Crystal; Symmetry; Case; Functional; Result
K2MnCl5; I4mm; -; r²SCAN+U+rVV10; net spin moment 0.5 Bohr magnetons per atom
hexagonal BaTiS₃; P6₃/mmc; -; r2SCAN meta-GGA; enthalpy of formation -1.9 eV per atom
SrTcO₃; Pnma; -; r2SCAN meta-GGA; "K/μ 2.34; longitudinal speed of sound 6.85 km s⁻¹; shear wave velocity 3.57 km s⁻¹; Debye velocity 4.00 km s⁻¹; Debye temperature θD 515 K; κph,min 1.5 W m⁻¹ K⁻¹"
RbAgZnTe₂; Cmme; -; r²SCAN+rVV10; "principal EFG component Vzz at the Zn site -1.26 ×10²¹ V/m²; EFG asymmetry (Zn) 0.04; Zn quadrupolar coupling magnitude 3.71 MHz; highest Zn NQR frequency 1.11 MHz; principal EFG component Vzz at the Te site 12.8 ×10²¹ V/m²; EFG asymmetry (Te) 0.39"
C₂₆H₃₄N₄O₁₀; P1̄; -; r²SCAN+rVV10; "number of 2p electrons per carbon atom in filled states 2.7; centroid of the occupied C 2p PDOS (E_VBM = 0) -4.83 eV; number of 1s electrons per hydrogen atom in filled states 0.6; centroid of the occupied H 1s PDOS (E_VBM = 0) -6.48 eV; number of 2p electrons per oxygen atom in filled states 4.9; centroid of the occupied O 2p PDOS (E_VBM = 0) -3.58 eV"
wurtzite BeS; -; -; r2SCAN meta-GGA; "elastic stiffness constant C11 196 GPa; elastic stiffness constant C12 55.3 GPa; elastic stiffness constant C13 36.3 GPa; elastic stiffness constant C33 226 GPa; elastic stiffness constant C44 58.2 GPa"
K₂AuSbCl₆; P1; -; r²SCAN+rVV10; average volume per atom 30 Å³/atom
Zr5Ru4Pt; P4/mmm; -; r2SCAN meta-GGA; compression modulus 188 GPa
La2YSb3; P-3m1; -; r²SCAN+rVV10; "shear elastic modulus 35.1 GPa; elastic modulus (E) 88.1 GPa; Poisson's ratio 0.25; mass density 6.14 g cm⁻³; bulk modulus 59.7 GPa; universal anisotropy factor AU 1.4"
V₄O₃F₉; P1; -; r²SCAN+U shifted to the HSE06 gap; "optical absorption edge at 1 μm⁻¹ (direct transitions only) 3.02 eV; theoretical onset–gap separation (E_onset − E_gap) 0.19 eV; optical absorption edge at 10 μm⁻¹ (direct transitions only) 3.10 eV; optical absorption coefficient for vertical transitions at a wavelength of 589 nm 0.00 per μm; limiting efficiency of a 0.5-micrometre-thick solar cell based on the direct absorption spectrum 3.9 %"
Zr₄O₅N₂; I4cm; -; r2SCAN meta-GGA; E(VB) − E(VB−1) 0.00 eV
Cu₃Au₂Al; Cmmm; -; r2SCAN meta-GGA; "number of 3d electrons per copper atom in filled states 9.8; EF-referenced center of mass of the occupied Cu 3d partial DOS -3.09 eV; number of 5d electrons per gold atom in filled states 9.7; EF-referenced center of mass of the occupied Au 5d partial DOS -5.00 eV; number of 3p electrons per aluminum atom in filled states 2.7; EF-referenced center of mass of the occupied Al 3p partial DOS -4.23 eV"
YRu₂Ge₂B; P4/mmm; -; r2SCAN meta-GGA; "λ at the reflectance dip 500 nm; dip reflectance 36 %"
AcWO₄; C2/c; -; r²SCAN+U; enthalpy of formation -2.9 eV per atom
YRhZnGe₂; I4̄m2; -; r2SCAN meta-GGA; theoretical energy band gap 0.0 eV
Rb₄LiPu₃O₁₂; I4/m; -; r²SCAN+U; "number of 2p electrons per oxygen atom in filled states 4.6; centroid of the occupied O 2p PDOS (E_VBM = 0) -2.46 eV"
ZrCoSi₂; Immm; -; r2SCAN meta-GGA; "real part of the dielectric function at 633 nm 14; imaginary permittivity ε″ at 633 nm 19"
YCuSnTe₃; Pnma; -; r²SCAN+rVV10; "principal EFG component Vzz at the Sn site 3.33 ×10²¹ V/m²; EFG asymmetry (Sn) 0.56"
Pt₉Zn₂Ga; P4/mmm; -; r2SCAN meta-GGA; "5d-projected local density of states at the Fermi level per eV per platinum atom 0.84; 3d-projected local density of states at the Fermi level per eV per zinc atom 0.016; 4s-projected local density of states at the Fermi level per eV per gallium atom 0.14; 4p-projected local density of states at the Fermi level per eV per gallium atom 0.13"
Li₄IrO₅; I4/m; -; r2SCAN meta-GGA; net spin moment 0.0 Bohr magnetons per atom
Ag₁₄Sn₂Se₉; P1̄; 119Sn Mössbauer spectrum; r2SCAN meta-GGA; "Sn isomer shift relative to CaSnO₃ or SnO₂ 3.33 mm/s; ΔEQ(Sn) 0.89 mm/s; principal EFG component Vzz at the Sn site -9.88 ×10²¹ V/m²; EFG asymmetry (Sn) 0.76"
La₃BeTiS₇; P6₃; -; r2SCAN meta-GGA; "energy above the ground-state hull 33 meV per atom; E_coh 5.50 eV per atom; mass density 4.30 g cm⁻³"
MnFe₃Al₄; P4/mmm; -; r2SCAN meta-GGA; "σ_abs/V for a small spherical nanoparticle in water at λ = 400–700 nm 14 μm²/μm³; σ_abs/V for a small spherical nanoparticle in water at λ = 700–1350 nm 4.7 μm²/μm³"
Hf₂TiNi₂; Immm; -; r2SCAN meta-GGA; "Ti quadrupolar coupling magnitude 12.3 MHz; highest Ti NQR frequency 2.62 MHz; principal EFG component Vzz at the Ni site 6.71 ×10²¹ V/m²; EFG asymmetry (Ni) 0.36; Ni quadrupolar coupling magnitude 26.3 MHz; highest Ni NQR frequency 13.4 MHz"